Computed values

| Crystal | Functional | Remark | Single-path rate of place exchange between adatom and surface atom at 25 °C [s⁻¹] | Single-path rate of place exchange between adatom and surface atom at 100 °C [s⁻¹] | Single-path rate of place exchange between adatom and surface atom at 250 °C [s⁻¹] | Single-path rate of place exchange between adatom and surface atom at 400 °C [s⁻¹] |
|---|---|---|---|---|---|---|
| isolated Ru adatom on 2 ML of pseudomorphic Co on Cu(100) | transition-state theory on PBEsol | not checked against measurements; the added element's arrangement is assumed; the prefactor is assumed, and may be tenfold off | 0.013 | 10 | 20000 | 1.3e+06 |